First-principles data

formula  symmetry  system  method  remark  result
N absorbed interstitially just under the Al-terminated Al<sub>3</sub>Ta(110) surface  -  1.4 N atoms/nm², most stable site up to 2.15 Å deep  RPBE on rescaled rev-vdW-DF2 geometries  the same calculation in rev-vdW-DF2 missed its lab check on pure metals  energy of absorption per N atom from NH<sub>3</sub> gas with release of 3/2 H<sub>2</sub> gas (negative if exothermic) 1.52 eV; energy relative to the adsorbed state N* 1.17 eV
first intermediate of Si-N bond cleavage by H<sub>2</sub>SO<sub>4</sub> in the silicon nitride cluster model Si(NHSiH<sub>3</sub>)<sub>3</sub>-NH<sub>2</sub> in water  -  3 further explicit waters, etchant at 1 mol/L, its parts already together, associative path; at this point: adduct  ωB97M-V/SMD//B3LYP-D4  -  Si(central)–N(leaving) Wiberg index 0.42; intrinsic atomic orbital (IAO) charge on the Si center 1.70 e; q<sub>IAO</sub>(leaving N) -0.76 e; Si–O Wiberg index for the newly created bond 0.46
bare Ru(0001) surface  -  reaction HfCp(NMe2)3 → Hf(C5H5)(NMe2)2* + NMe2* (HfCp(NMe2)3 = (cyclopentadienyl)tris(dimethylamido)hafnium) at a full inhibitor layer of 3-hexyne (bound by hexyne → C6H9* + ½ H2; 3.2 per nm²), 1.57 nm² cell, gas at 10 Pa  transition-state theory on optB88-vdW//r²SCAN+rVV10  not checked against measurements; from a constrained structure, not a true saddle; the final products' energy is unknown; the inhibitors move aside, over an unknown barrier; with estimated vibrations  log10 of the net rate per site in s⁻¹ at 150 °C, ignoring competing reactions -39.0; log10 of the net rate per site in s⁻¹ at 250 °C, ignoring competing reactions -32.9; log10 of the net rate per site in s⁻¹ at 350 °C, ignoring competing reactions -28.7
monoclinic ZrO2  P21/c  Re on Zr's site, net spin 1 μB at charge -4 and 0 μB at charge -5  DD-r²SCAN  one charge is never the lowest (negative U); such barriers missed their lab check, and real ones can be far lower  height of the crossing point above the initial-state minimum in the configuration coordinate diagram, electron capture at q = -4 0.00 eV; Marcus activation energy for electron capture by the defect in charge state -4 0.00 eV
gaseous S(O)H  -  name: hydridooxosulfur  ωB97M-V//ωB97X-D3(BJ)  -  proportion of S 3p character in the vertically ionised molecular orbital 57 %; proportion of O 2p character in the vertically ionised molecular orbital 41 %; rms radius of the orbital vacated by ionization without geometry relaxation 1.4 angstrom
orthorhombic Cu<sub>3</sub>Al  No. 59  single Cu self-diffusion hop by the vacancy mechanism, 2.56 Å jump with fractional vector 0, 0.5, 0, from the 4e Cu site to an equivalent one, with the a axis shorter than b  RPBE + a wind-force scattering model  the same calculation in r2SCAN missed its lab check  electromigration wind-force coefficient K, Z*<sub>wind</sub> × ρ, with j parallel to the jump vector (negative = force in the direction of electron flow) -115 μΩ·cm
zinc-blende GaAs  F-43m  vacancy of As, net spin 1 μB at charge 0 and 0 μB at charge -1  HSE06 + one-dimensional multiphonon theory  one charge is never the lowest (negative U); one vibration describes it poorly; from an extrapolated curve; other routes probably dominate; near or past the s-wave limit, so it only shows fast capture; such values missed their lab check badly, and real capture can be far faster  hole capture cross-section σ<sub>p</sub> at 300 K via direct multiphonon emission, defect charge q = -1 before capture 1.4e-15 cm²; hole capture cross-section σ<sub>p</sub> at 150 K via direct multiphonon emission, defect charge q = -1 before capture 4e-16 cm²; hole capture cross-section σ<sub>p</sub> at 450 K via direct multiphonon emission, defect charge q = -1 before capture 3e-15 cm²; nonradiative hole capture coefficient at 300 K, direct multiphonon emission, for a centre initially in charge state -1 2.1e-08 cm³/s; E<sub>a</sub> of the hole-capture cross-section σ<sub>p</sub>(T) around 300 K (initial charge state q = -1) 0.05 eV
alpha-quartz silicon(IV) oxide  -  Si-site P paired with the O self-interstitial, in its lowest form at each charge  DD-r²SCAN  the supercell may bias an open shell's anisotropy; not checked against measurements  minimum principal component of the elastic dipole tensor for q = 0 (positive = expansive) 0.5 eV; middle principal value of the elastic dipole tensor P<sub>ij</sub> at q = 0 (positive = expands the crystal) 0.6 eV; largest principal value of the elastic dipole tensor in charge state 0 (positive for lattice expansion) 2.7 eV
CNH* dissociation into NH* and C* on the Si-terminated IrSi(011) surface (lattice parameters b < a < c)  -  -  optB88-vdW//rev-vdW-DF2  not checked against measurements  reaction energy with each species adsorbed separately 1.86 eV
near-interface V_Si in the Si(001)/SiO<sub>2</sub> system, interface model 3  -  4.8 Å into the Si from interface 2, at a site bonded to 4 Si, Fermi level at the VBM of Si, against Si  HISS  one site in one model; not converged with the cell's size; not checked against measurements  formation energy for a defect charge of +2 3.79 eV
rutile TiO<sub>2</sub> supercell (8 formula units) containing 1 oxygen vacancy and 2 Ga substituting for Ti  -  lowest arrangement found, (110) film clamped to the lattice of RuO2, space group P1, the ideal rutile cell's axes a ≤ b  r²SCAN+rVV10  not checked against measurements; for one orientation of the dopants  unit-cell edge length a 4.485 angstrom; lattice parameter b 4.497 angstrom; cell length c 3.106 angstrom; V<sub>f</sub>.u. 31.30 Å^3; max(abs(α − 90°), abs(β − 90°), abs(γ − 90°)) 2.4 degrees
B-diniobium pentoxide  No. 15  O-site Si, on the 8f site with 2 Nb neighbours at a mean 1.94 Å  r²SCAN  -  Si–O nearest-neighbour bond length for charge +6 1.72 angstrom; off-center displacement of Si (charge state +6) 2.08 angstrom; Si–O nearest-neighbour bond length for charge +4 1.74 angstrom; off-center displacement of Si (charge state +4) 2.00 angstrom